{"formula": "free pair of neutral iron and strontium atoms", "case": "lowest state found, referenced to the free atoms", "xc": "scalar-relativistic Hartree-Fock", "remark": "not checked against measurements", "E_int at R = 1.2 Å [eV]": 49.47, "E_int at R = 1.3 Å [eV]": 33.83, "E_int at R = 1.4 Å [eV]": 23.99, "E_int at R = 1.5 Å [eV]": 17.71, "E_int at R = 1.6 Å [eV]": 13.29, "E_int at R = 1.8 Å [eV]": 7.938}
{"formula": "free pair of neutral sodium and tantalum atoms", "case": "lowest state found, referenced to the free atoms", "xc": "scalar-relativistic LDA", "remark": "not checked against measurements; lacks spin-orbit coupling, which matters here", "E_int at R = 0.9 Å [eV]": 137.0, "E_int at R = 1 Å [eV]": 89.58, "E_int at R = 1.1 Å [eV]": 59.50, "E_int at R = 1.2 Å [eV]": 39.32, "E_int at R = 1.3 Å [eV]": 25.54, "E_int at R = 1.4 Å [eV]": 16.69}
{"formula": "free pair of neutral germanium and technetium atoms", "case": "lowest state found, referenced to the free atoms", "xc": "scalar-relativistic MP2", "remark": "not checked against measurements", "E_int at R = 1 Å [eV]": 149.3, "E_int at R = 1.1 Å [eV]": 94.98, "E_int at R = 1.3 Å [eV]": 37.62, "E_int at R = 1.4 Å [eV]": 22.65, "E_int at R = 1.5 Å [eV]": 13.04, "E_int at R = 1.6 Å [eV]": 6.996}
{"formula": "free pair of neutral lithium and ruthenium atoms", "case": "lowest state found, referenced to the free atoms", "xc": "scalar-relativistic LDA", "remark": "not checked against measurements", "E_int at R = 0.35 Å [eV]": 799.7, "E_int at R = 0.4 Å [eV]": 562.9, "E_int at R = 0.45 Å [eV]": 403.4, "E_int at R = 0.5 Å [eV]": 294.6, "E_int at R = 0.6 Å [eV]": 165.6, "E_int at R = 0.7 Å [eV]": 97.86}
{"formula": "free pair of neutral germanium and tin atoms", "case": "lowest state found, referenced to the free atoms", "xc": "scalar-relativistic ωB97M-V", "remark": "not checked against measurements", "E_int at R = 0.3 Å [eV]": 9711.8, "E_int at R = 0.35 Å [eV]": 6535.7, "E_int at R = 0.4 Å [eV]": 4613.9, "E_int at R = 0.45 Å [eV]": 3271.3, "E_int at R = 0.5 Å [eV]": 2332.4, "E_int at R = 0.6 Å [eV]": 1283.8}
{"formula": "free pair of neutral tin and rhenium atoms", "case": "lowest state found, referenced to the free atoms", "xc": "scalar-relativistic ωB97M-V", "remark": "not checked against measurements; lacks spin-orbit coupling, which matters here", "E_int at R = 1.1 Å [eV]": 186.4, "E_int at R = 1.2 Å [eV]": 122.1, "E_int at R = 1.3 Å [eV]": 80.49, "E_int at R = 1.4 Å [eV]": 53.54, "E_int at R = 1.5 Å [eV]": 35.47, "E_int at R = 1.6 Å [eV]": 23.40}
{"formula": "free pair of neutral calcium and germanium atoms", "case": "lowest state found, referenced to the free atoms", "xc": "scalar-relativistic MP2", "remark": "not checked against measurements", "E_int at R = 0.5 Å [eV]": 1181.3, "E_int at R = 0.6 Å [eV]": 640.4, "E_int at R = 0.7 Å [eV]": 381.0, "E_int at R = 0.8 Å [eV]": 243.6, "E_int at R = 0.9 Å [eV]": 161.2, "E_int at R = 1 Å [eV]": 106.5}
{"formula": "isolated neutral Na–Na diatomic system", "case": "lowest state found, referenced to the free atoms", "xc": "scalar-relativistic LDA", "remark": "not checked against measurements", "E_int at R = 0.8 Å [eV]": 89.77, "E_int at R = 0.9 Å [eV]": 54.60, "E_int at R = 1 Å [eV]": 33.03, "E_int at R = 1.1 Å [eV]": 20.19, "E_int at R = 1.2 Å [eV]": 12.55, "E_int at R = 1.3 Å [eV]": 7.951}
{"formula": "isolated neutral Hg–Hg diatomic system", "case": "lowest state found, referenced to the free atoms", "xc": "scalar-relativistic MP2", "remark": "not checked against measurements", "E_int at R = 2.4 Å [eV]": 0.944, "E_int at R = 2.6 Å [eV]": 0.310, "E_int at R = 2.8 Å [eV]": 0.044, "E_int at R = 3 Å [eV]": -0.064}
{"formula": "an isolated pair of neutral Tc and Pd atoms", "case": "lowest electronic state found, relative to the separate atoms", "xc": "scalar-relativistic CCSD(T)", "remark": "not checked against measurements", "E_int at R = 0.4 Å [eV]": 5478.8, "E_int at R = 0.45 Å [eV]": 3881.8, "E_int at R = 0.5 Å [eV]": 2845.8, "E_int at R = 0.6 Å [eV]": 1627.4, "E_int at R = 0.7 Å [eV]": 953.8, "E_int at R = 0.8 Å [eV]": 551.7}
{"formula": "free pair of neutral technetium and bismuth atoms", "case": "lowest state found, referenced to the free atoms", "xc": "scalar-relativistic r2SCAN", "remark": "not checked against measurements", "E_int at R = 0.9 Å [eV]": 480.7, "E_int at R = 1 Å [eV]": 307.6, "E_int at R = 1.1 Å [eV]": 201.5}
{"formula": "free pair of neutral helium and manganese atoms", "case": "lowest state found, referenced to the free atoms", "xc": "scalar-relativistic LDA", "remark": "not checked against measurements", "E_int at R = 0.25 Å [eV]": 747.1, "E_int at R = 0.3 Å [eV]": 491.5, "E_int at R = 0.35 Å [eV]": 333.4, "E_int at R = 0.4 Å [eV]": 232.8, "E_int at R = 0.45 Å [eV]": 167.1, "E_int at R = 0.5 Å [eV]": 123.1}
{"formula": "free pair of neutral iodine and osmium atoms", "case": "lowest state found, referenced to the free atoms", "xc": "scalar-relativistic MP2", "remark": "not checked against measurements", "E_int at R = 1.1 Å [eV]": 209.7}
{"formula": "free pair of neutral arsenic and lead atoms", "case": "lowest state found, referenced to the free atoms", "xc": "scalar-relativistic Hartree-Fock", "remark": "not checked against measurements; lacks spin-orbit coupling, which matters here", "E_int at R = 1.1 Å [eV]": 148.0, "E_int at R = 1.2 Å [eV]": 95.28, "E_int at R = 1.3 Å [eV]": 62.23, "E_int at R = 1.4 Å [eV]": 40.98, "E_int at R = 1.5 Å [eV]": 27.02, "E_int at R = 1.6 Å [eV]": 17.70}
{"formula": "free pair of neutral rhenium and lead atoms", "case": "lowest state found, referenced to the free atoms", "xc": "scalar-relativistic ωB97M-V", "remark": "not checked against measurements", "E_int at R = 1 Å [eV]": 356.4, "E_int at R = 1.1 Å [eV]": 228.6}
{"formula": "free pair of neutral antimony and xenon atoms", "case": "lowest state found, referenced to the free atoms", "xc": "scalar-relativistic Hartree-Fock", "remark": "not checked against measurements", "E_int at R = 3.75 Å [eV]": 0.196, "E_int at R = 4 Å [eV]": 0.104}
{"formula": "an isolated pair of neutral Co and Cu atoms", "case": "lowest electronic state found, relative to the separate atoms", "xc": "scalar-relativistic CCSD(T)", "remark": "not checked against measurements", "E_int at R = 0.25 Å [eV]": 8301.0, "E_int at R = 0.3 Å [eV]": 5371.2, "E_int at R = 0.35 Å [eV]": 3672.7, "E_int at R = 0.4 Å [eV]": 2529.9, "E_int at R = 0.45 Å [eV]": 1727.4, "E_int at R = 0.5 Å [eV]": 1205.7}
{"formula": "an isolated pair of neutral Cu and Sb atoms", "case": "lowest electronic state found, relative to the separate atoms", "xc": "scalar-relativistic LDA", "remark": "not checked against measurements", "E_int at R = 1.3 Å [eV]": 37.19, "E_int at R = 1.4 Å [eV]": 22.50, "E_int at R = 1.5 Å [eV]": 13.13, "E_int at R = 1.6 Å [eV]": 7.074, "E_int at R = 1.8 Å [eV]": 0.636, "E_int at R = 2 Å [eV]": -1.930}
{"formula": "free pair of neutral yttrium and iridium atoms", "case": "lowest state found, referenced to the free atoms", "xc": "scalar-relativistic Hartree-Fock", "remark": "not checked against measurements", "E_int at R = 0.8 Å [eV]": 637.9, "E_int at R = 0.9 Å [eV]": 384.3, "E_int at R = 1 Å [eV]": 233.2}
{"formula": "free pair of neutral technetium and cesium atoms", "case": "lowest state found, referenced to the free atoms", "xc": "scalar-relativistic LDA", "remark": "not checked against measurements", "E_int at R = 0.8 Å [eV]": 649.4, "E_int at R = 0.9 Å [eV]": 412.0, "E_int at R = 1 Å [eV]": 267.3, "E_int at R = 1.1 Å [eV]": 173.4, "E_int at R = 1.2 Å [eV]": 113.8, "E_int at R = 1.3 Å [eV]": 74.22}
{"formula": "free pair of neutral selenium and hafnium atoms", "case": "lowest state found, referenced to the free atoms", "xc": "scalar-relativistic LDA", "remark": "not checked against measurements; lacks spin-orbit coupling, which matters here", "E_int at R = 1 Å [eV]": 187.8, "E_int at R = 1.1 Å [eV]": 118.4, "E_int at R = 1.2 Å [eV]": 75.28, "E_int at R = 1.3 Å [eV]": 48.26, "E_int at R = 1.4 Å [eV]": 29.85, "E_int at R = 1.5 Å [eV]": 16.91}
{"formula": "free pair of neutral carbon and cobalt atoms", "case": "lowest state found, referenced to the free atoms", "xc": "scalar-relativistic Hartree-Fock", "remark": "not checked against measurements", "E_int at R = 0.1 Å [eV]": 11474.8, "E_int at R = 0.125 Å [eV]": 7990.2, "E_int at R = 0.15 Å [eV]": 5812.0, "E_int at R = 0.2 Å [eV]": 3315.5, "E_int at R = 0.25 Å [eV]": 2036.3, "E_int at R = 0.3 Å [eV]": 1332.8}
{"formula": "free pair of neutral phosphorus and manganese atoms", "case": "lowest state found, referenced to the free atoms", "xc": "scalar-relativistic LDA", "remark": "not checked against measurements", "E_int at R = 0.2 Å [eV]": 7212.7, "E_int at R = 0.25 Å [eV]": 4613.4, "E_int at R = 0.3 Å [eV]": 3025.4, "E_int at R = 0.35 Å [eV]": 2047.2, "E_int at R = 0.4 Å [eV]": 1436.2, "E_int at R = 0.45 Å [eV]": 1036.7}
{"formula": "free pair of neutral aluminum and copper atoms", "case": "lowest state found, referenced to the free atoms", "xc": "scalar-relativistic MP2", "remark": "not checked against measurements", "E_int at R = 0.2 Å [eV]": 7202.4, "E_int at R = 0.25 Å [eV]": 4579.2, "E_int at R = 0.3 Å [eV]": 2989.3, "E_int at R = 0.35 Å [eV]": 2023.3, "E_int at R = 0.4 Å [eV]": 1412.9, "E_int at R = 0.45 Å [eV]": 1012.3}
{"formula": "free pair of neutral chlorine and arsenic atoms", "case": "lowest state found, referenced to the free atoms", "xc": "scalar-relativistic Hartree-Fock", "remark": "not checked against measurements", "E_int at R = 0.2 Å [eV]": 10494.3, "E_int at R = 0.25 Å [eV]": 6454.8, "E_int at R = 0.3 Å [eV]": 4173.9, "E_int at R = 0.35 Å [eV]": 2841.5, "E_int at R = 0.4 Å [eV]": 2027.3, "E_int at R = 0.45 Å [eV]": 1498.7}
{"formula": "an isolated pair of neutral He and Ar atoms", "case": "lowest electronic state found, relative to the separate atoms", "xc": "scalar-relativistic Hartree-Fock", "remark": "the same calculation in r2SCAN missed its lab check on noble gases' repulsion below 80 eV", "E_int at R = 0.25 Å [eV]": 625.3, "E_int at R = 0.3 Å [eV]": 442.7, "E_int at R = 0.35 Å [eV]": 319.6, "E_int at R = 0.4 Å [eV]": 233.8, "E_int at R = 0.45 Å [eV]": 173.4, "E_int at R = 0.5 Å [eV]": 130.5}
{"formula": "free pair of neutral aluminum and rhenium atoms", "case": "lowest state found, referenced to the free atoms", "xc": "scalar-relativistic PBE0", "remark": "not checked against measurements; lacks spin-orbit coupling, which matters here", "E_int at R = 1.5 Å [eV]": 12.58, "E_int at R = 1.6 Å [eV]": 7.605, "E_int at R = 1.8 Å [eV]": 1.942, "E_int at R = 2 Å [eV]": -0.494, "E_int at R = 2.2 Å [eV]": -1.280}
{"formula": "an isolated pair of neutral Se and Hg atoms", "case": "lowest electronic state found, relative to the separate atoms", "xc": "scalar-relativistic Hartree-Fock", "remark": "not checked against measurements", "E_int at R = 0.8 Å [eV]": 600.9, "E_int at R = 0.9 Å [eV]": 370.3, "E_int at R = 1 Å [eV]": 229.6, "E_int at R = 1.1 Å [eV]": 144.1, "E_int at R = 1.2 Å [eV]": 91.83, "E_int at R = 1.3 Å [eV]": 59.29}
{"formula": "an isolated pair of neutral Cu and Kr atoms", "case": "lowest electronic state found, relative to the separate atoms", "xc": "scalar-relativistic Hartree-Fock", "remark": "not checked against measurements", "E_int at R = 0.6 Å [eV]": 937.6, "E_int at R = 0.7 Å [eV]": 545.4, "E_int at R = 0.8 Å [eV]": 306.4, "E_int at R = 0.9 Å [eV]": 180.1, "E_int at R = 1 Å [eV]": 110.7, "E_int at R = 1.1 Å [eV]": 70.54}
{"formula": "free pair of neutral lithium and lead atoms", "case": "lowest state found, referenced to the free atoms", "xc": "scalar-relativistic PBE0", "remark": "not checked against measurements", "E_int at R = 0.125 Å [eV]": 10061.9, "E_int at R = 0.15 Å [eV]": 7137.8, "E_int at R = 0.2 Å [eV]": 3973.9, "E_int at R = 0.25 Å [eV]": 2465.6, "E_int at R = 0.3 Å [eV]": 1637.2, "E_int at R = 0.35 Å [eV]": 1127.4}
{"formula": "an isolated pair of neutral Ga and Cd atoms", "case": "lowest electronic state found, relative to the separate atoms", "xc": "scalar-relativistic MP2", "remark": "not checked against measurements", "E_int at R = 2.4 Å [eV]": 0.007, "E_int at R = 2.6 Å [eV]": 0.040}
{"formula": "free pair of neutral beryllium and scandium atoms", "case": "lowest state found, referenced to the free atoms", "xc": "scalar-relativistic LDA", "remark": "not checked against measurements", "E_int at R = 0.07 Å [eV]": 10719.0, "E_int at R = 0.1 Å [eV]": 6346.5, "E_int at R = 0.125 Å [eV]": 4473.0, "E_int at R = 0.15 Å [eV]": 3319.8, "E_int at R = 0.2 Å [eV]": 2005.0, "E_int at R = 0.25 Å [eV]": 1289.1}